Q: What does PBEsol give for PbCdS2 in R-3m?
A: The B_0 is 72 GPa.

Task: estimate the EAM (force field) result for tetragonal intermetallic PtAg2Cu3 in P4mm, no. 99 (remark: doubtful: it relaxed to a cell whose proportions differ from the given one's by over 8%).
Answer: B_0 125 GPa

Q: What does PET-MAD-S 1.6 (machine-learned potential) give for tetragonal ordered PbS0.2Te0.8 in I4/mmm, no. 139?
A: The B_0 is 40 GPa.

Q: What does LDA give for Ge2Ga2S5 in P-3m1?
A: The B_0 is 55 GPa.

Q: What does EAM (force field) give for trigonal intermetallic WCoCu in P3_112, no. 151?
A: The B_0 is 230 GPa.

Task: estimate the SevenNet-0 (machine-learned potential) result for orthorhombic SbNbSe4 in Cmmm, no. 65.
Answer: B_0 56 GPa

Task: estimate the PET-MAD-S 1.6 (machine-learned potential) result for CsCl-type AgCd (lattice parameters set to MgAg values).
Answer: B_0 94 GPa

Task: estimate the PBE result for trigonal Se in P3_221, no. 154.
Answer: B_0 10 GPa
As measured, Se (P3221) has a bulk modulus of 7.9 GPa (298 K, isothermal, crystalline).

Q: What does r2SCAN give for body-centered cubic K?
A: The B_0 is 3 GPa.
In the lab, it shows a bulk modulus of 3.1 GPa (bcc, 298 K).

Q: What does MACE-MPA-0 (machine-learned potential) give for cubic perovskite ZrBaO3 (relaxed from orthorhombic Amm2)?
A: The B_0 is 150 GPa.

Q: What does EAM (force field) give for PtCuAl3 in P-3m1 (remark: doubtful: it relaxed to a cell whose proportions differ from the given one's by over 8%)?
A: The B_0 is 89 GPa.

Task: estimate the PBE result for SrAg2ZrSe4 in Cmm2.
Answer: B_0 23 GPa

Task: estimate the PET-OMAD-S (machine-learned potential) result for 6H-SiC (starting from the P63mc structure).
Answer: B_0 213 GPa
Experimentally, it has a bulk modulus of 218.4 GPa (6H, pressure derivative fixed at 4.19, XRD).

Q: What does PBEsol give for rhombohedral ZrSi5N8 in R-3m, no. 166?
A: The B_0 is 260 GPa.

Task: estimate the PBE result for rhombohedral zinc iron hafnium oxide (ZnFe2HfO6) in R3, no. 146.
Answer: B_0 162 GPa

Task: estimate the PET-OMat-S (machine-learned potential) result for PdNi in P4/nmm.
Answer: B_0 179 GPa

Q: What does PET-MAD-S 1.6 (machine-learned potential) give for In2Ga3PSb4 in R3m?
A: The B_0 is 47 GPa.

Q: What does PET-OMAD-S (machine-learned potential) give for monoclinic Ti3ZrSi3Ge in Pm, no. 6?
A: The B_0 is 138 GPa.

Q: What does MACE-MPA-0+D3(BJ) (machine-learned potential) give for orthorhombic GeTeO4 in Cmmm, no. 65?
A: The B_0 is 175 GPa.

Q: What does PBEsol give for trigonal cerium zirconium selenide (Ce2ZrSe6) in P-3m1, no. 164?
A: The B_0 is 72 GPa.

Task: estimate the PBEsol result for VSiO4 in I41md.
Answer: B_0 274 GPa

Q: What does SevenNet-0 (machine-learned potential) give for SrGe2O5 in P-1?
A: The B_0 is 110 GPa.

Task: estimate the PET-OMat-S (machine-learned potential) result for orthorhombic niobium titanium vanadium oxide (NbTi2VO8) in Cmm2, no. 35.
Answer: B_0 177 GPa

Q: What does PET-OMAD-S (machine-learned potential) give for rhombohedral AlBNAs in R3m, no. 160?
A: The B_0 is 147 GPa.

Task: estimate the PET-MAD-S 1.6 (machine-learned potential) result for hexagonal lithium tin oxide (Li8SnO6) in P6_3cm, no. 185.
Answer: B_0 76 GPa

Q: What does MACE-MPA-0 (machine-learned potential) give for trigonal ordered Cd0.5Zn0.5Te in P3m1, no. 156?
A: The B_0 is 39 GPa.

Q: What does PBE give for zinc-blende BiGa in F-43m, no. 216?
A: The B_0 is 37 GPa.

Q: What does MACE-MPA-0 (machine-learned potential) give for tetragonal ZnBa3P2Te in P4/mmm, no. 123?
A: The B_0 is 34 GPa.

Q: What does PET-OMat-S (machine-learned potential) give for cubic cobalt magnesium chromium oxide (CoMgCr4O8) in F-43m, no. 216 (remark: not the ground state)?
A: The B_0 is 168 GPa.

Task: estimate the PBEsol result for cubic intermetallic Co3Fe in Pm-3m, no. 221.
Answer: B_0 227 GPa

Task: estimate the SevenNet-l3i5 (machine-learned potential) result for hexagonal tantalum molybdenum carbide (Ta2Mo3C5) in P-6m2, no. 187.
Answer: B_0 287 GPa

Q: What does MEAM (force field) give for hexagonal intermetallic LiMg2 in P6_3/mmc, no. 194?
A: The B_0 is 25 GPa.